crystal; symmetry; system; method; result
Cd2Zn2S3Te; P3m1; -; r²SCAN+D4; calculated ε(lowest unoccupied) − ε(highest occupied) 0.055 eV
Ba2AlSiP; P21/m; (010)-oriented surface, slab thickness = 13.0 Å; PBEsol; valence band maximum below the vacuum level 3.0 eV